First-principles data

PBE run on In2AsSb (P3m1), (11-20) surface, 9.0 Å film finished: electron affinity = 4.00 eV
HSE06 run on Al2 N1 P1 (11-20) surface (P3m1), 3.5 Å film finished: electron affinity = 2.79 eV
PBEsol run on SnPb2Se2Te (Immm), (100) surface, 8.7 Å film finished: electron affinity = 3.91 eV
PBEsol run on Hf1 O4 Ti1 (010) surface (P21212), 10.1 Å film finished: electron affinity = 3.92 eV
rev-vdW-DF2 run on CrPS4 (C2/m), sheet, 1 layer finished: electron affinity = 5.19 eV
WC run on wurtzite HgS (10-10) surface (P63mc), 14.4 Å film finished: electron affinity = 4.88 eV
HSE06@PBE run on SnGeO4 (P21212), (010) surface, 10.2 Å film finished: electron affinity = 5.91 eV
PBE run on chalcopyrite CdSnAs2 (I-42d), (110) surface, 6.5 Å film finished: electron affinity = 4.56 eV; vs expt.: CdSnAs2 (I-42d): electron affinity 4.9 eV
PBEsol run on Bi1 Li2 Lu1 S4 (010) surface (C2/m), 9.6 Å film finished: electron affinity = 3.87 eV
PBEsol run on Au1 Bi1 O3 (010) surface (Ama2), 19.8 Å film finished: electron affinity = 4.73 eV
PW91 run on In2NP (P3m1), (11-20) surface, 7.8 Å film finished: electron affinity = 4.66 eV
HSE06@PBE run on Na2SO4-V (001) surface, 9.3 Å film finished: electron affinity = 1.78 eV
LDA run on F1 La1 O1 (110) surface (F-43m), 4.1 Å film finished: electron affinity = 1.52 eV
RPBE+U run on Zn3SSe2 (P63mc), (10-10) surface, 10.3 Å film finished: electron affinity = 3.67 eV
r²SCAN run on C3 Ge1 Si4 (010) surface (Cm), 8.1 Å film finished: electron affinity = 4.24 eV
PBE0@PBE run on Ag1 Br3 Li2 (010) surface (C2/m), 18.0 Å film finished: electron affinity = 2.63 eV
PBE run on zinc-blende CdSe (110) surface (F-43m), 10.7 Å film finished: electron affinity = 4.22 eV; vs expt.: CdSe (P63mc): electron affinity 4.95 eV (approximate value)
PBE run on Au4 F3 N3 (100) surface (C2), 9.0 Å film finished: electron affinity = 5.73 eV
PBE+D3(BJ) run on 1T-HfS2, 2D sheet, 3 layers finished: electron affinity = 5.21 eV
PBEsol+D3(BJ) run on Bi6Te5SSe3, sheet (remark: doubtful) finished: electron affinity = 4.83 eV
PBEsol run on O1 Rb1 Tl1 (100) surface (P4/nmm), 5.1 Å film finished: electron affinity = 2.38 eV
PBEsol+D3(BJ) run on Al1 As1 Ga1 N1 (11-20) surface (P3m1), 10.6 Å film finished: electron affinity = 4.18 eV
r²SCAN run on Mo2S3Se (C2/m), sheet, 2 layers finished: electron affinity = 4.48 eV
PBEsol+D3 run on GaAl4P5 (R3m), (11-20) surface, 3.9 Å film finished: electron affinity = 3.67 eV